ordered Si₁.₅Ge₁.₅N₄ in R-3m
functional: DFT-LDA
remark: doubtful: it includes the strain energy of another functional's geometry
mixing enthalpy with respect to Fd-3m Si₃N₄ and Fd-3m Ge₃N₄: -30.05 meV/atom

ordered W₀.₅Mo₀.₅Te₂ in C2/m
functional: RPBE
calculated minimum direct band gap: 0.952 eV

Fe-Co compound Fe₂Co₅ in C2/m
functional: GGA-PBEsol
volume per atom: 10.7 Å³/atom

B₂NP in R3m, (11-20)-oriented surface, 8.7 Å thick film
functional: GGA-PBE
calculated band-gap energy: 0.20 eV

HfS₃ (hafnium sulfide) in P2₁/m, atomically thin sheet, 2 ML
functional: optB88-vdW
electron affinity: 4.93 eV

Fe-Co-Ni compound FeCoNi₂ in Pmmm, (110)-oriented surface, 8.0 Å thick film
functional: GGA-PBEsol
γ_surf: 2.41 J/m^2

Ni-Al compound NiAl₃ in C2/m, (010)-oriented surface, 5.6 Å thick film
functional: GGA-PBE
work function Φ: 4.35 eV

Si₃CO₈ in C2
functional: GGA-PBEsol
volume per atom: 11.7 Å³/atom

MoO₃ (molybdenum oxide) in P4/nmm
functional: r2SCAN meta-GGA
remark: doubtful: the gap is so narrow that the bands may be crossed or inverted
calculated band-gap energy: 0.12 eV
experimental value: MoO3 (Pnma): optical gap = 3.05 eV (approximate)

BaSi (barium silicide) in Cmcm, (100)-oriented surface, 12.3 Å thick film
functional: r2SCAN meta-GGA
average distance from each atom to its closest neighbor: 2.929 Å
distance between the top and bottom atomic planes of the slab: 10.15 Å
shortest nearest-neighbor distance: 2.433 Å

Ta-W compound TaW, film with its surfaces parallel to the (100) planes, around 11 angstroms thick, outermost tantalum swapped out for molybdenum
functional: DFT-LDA
calculated band-gap energy: 0.00 eV

CdMn₂S₄ (cadmium manganese sulfide) in Fd-3m
functional: SevenNet-l3i5 (machine-learned potential)
remark: not the ground state
volume per atom: 20.3 Å³/atom